compound, symmetry, case, theory, remark, result
C7H11NO4, No. 4, at 1 GPa, HSE06+D3(BJ), doubtful, conduction-band effective mass 3.26 m_e
Cs3RbK2Bi2, No. 156, -, HSE06, -, formation energy from the elements -0.42 eV per atom